Calculated properties

* hcp elemental ruthenium (space group P63/mmc), uniaxial strain ε = +3% along [0001]: N12 DOS near EF (about ±0.2 eV) 0.874 states/eV per atom, average vF 6.168 10⁵ m/s, tension-positive uniaxial stress 16.46 GPa
* tetragonal HfScZnGa (space group I-4m2), in the unit cell of HfTiZnGa: r2SCAN+SOC DOS near EF (about ±0.2 eV) 0.644 states/eV per atom, average vF 3.598 10⁵ m/s
* B2 RhIn: optB88-vdW DOS near EF (about ±0.2 eV) 0.665 states/eV per atom, average vF 3.868 10⁵ m/s
* tetragonal Nb2VSi2 (space group P4/mbm): LDA DOS near EF (about ±0.2 eV) 0.782 states/eV per atom
* HfCu4Au (space group F-43m), on the lattice of HfNi4Au: vdW-DF-C09 DOS near EF (about ±0.2 eV) 0.520 states/eV per atom
* hexagonal Nb2PbC (space group P63/mmc), in the unit cell of Nb2GaC: PBEsol DOS near EF (about ±0.2 eV) 0.401 states/eV per atom
* tetragonal Sn2CuIn (space group P4/mmm): WC DOS near EF (about ±0.2 eV) 0.437 states/eV per atom
* tetragonal NbSiC (space group P4/nmm): rSCAN DOS near EF (about ±0.2 eV) 0.460 states/eV per atom
* rhombohedral Sb3Se2 (space group R-3m): r2SCAN+SOC DOS near EF (about ±0.2 eV) 0.592 states/eV per atom
* trigonal WTiS2Se2 (space group P3m1): r2SCAN DOS near EF (about ±0.2 eV) 0.264 states/eV per atom
* rhombohedral Au3AgZn4 (space group R-3m): r2SCAN+SOC DOS near EF (about ±0.2 eV) 0.233 states/eV per atom
* LiRhGa2 (space group Fm-3m): PBEsol DOS near EF (about ±0.2 eV) 0.374 states/eV per atom, average vF 8.361 10⁵ m/s, free-carrier plasma energy averaged over all directions 7.418 eV, ⟨ρλ⟩ (orientational average) 8.018 10⁻¹⁶ Ω m²